Simulation summary

* Ti at the Σ7(111) twist GB in fcc Cu, one segregated atom for every 1.16 nm² of boundary: RPBE (remark: only its sign in r2SCAN was checked against measurements) Rice-Wang change in the work of separation per solute atom (negative if embrittling) (solute left where the cleavage finds it) 0.53 eV
* Sn in hcp Ru at the symmetric tilt grain boundary with boundary plane (10-12) and rotation axis [1-210], one segregated atom for every 0.69 nm² of boundary: RPBE (remark: only its sign in r2SCAN was checked against measurements) Rice-Wang change in the work of separation per solute atom (negative if embrittling) (solute at its most stable site on either fracture surface) -2.26 eV
* grain-boundary W in bcc Mo, S3 (111)[1-10] symmetric tilt boundary, one segregated atom for every 0.69 nm² of boundary: DFT-r2SCAN (remark: only its sign was checked against measurements) Rice-Wang change in the work of separation per solute atom (negative if embrittling) (solute at its most stable site on either fracture surface) 0.03 eV, change in the work of separation per area (solute at its most stable site on either fracture surface) 0.01 J/m²